Compound & Symmetry & Case & Functional & Remark & Result \\
\hline
RhAl & Pm-3m & dissolved Si, rich limits set by the pure elements or spontaneous vacancies, ignoring other compounds & optB86b-vdW on r2SCAN geometries & the same calculation in r2SCAN missed its lab check; this route is in doubt & equilibrium activation energy Q for diffusion via Rh vacancies in the Rh-rich limit, measured from its lowest-energy site 8.81 eV; equilibrium activation energy for diffusion by the Rh vacancy mechanism, relative to its most stable site (Al-rich limit) 3.61 eV \\
orthorhombic RhSi & Pnma, No. 62 & solute Zr atoms, chemical-potential range limited by precipitation of the pure elements or by vacancies forming spontaneously, without other compounds as competing phases & RPBE on r2SCAN geometries & the same calculation in r2SCAN missed its lab check; may not be converged with the cell's size; this route is in doubt & equilibrium activation energy Q for diffusion via Rh vacancies in the Rh-rich limit, measured from its lowest-energy site 6.51 eV; equilibrium activation energy for diffusion by the Rh vacancy mechanism, relative to its most stable site (Si-rich limit) 3.22 eV \\